Simulation summary

LiAgAu2 [F222]
functional: WC
remark: doubtful: it includes the strain energy of another functional's geometry
formation energy referenced to the I4/mmm phases of LiAg3 and LiAu3: -28.36 meV per atom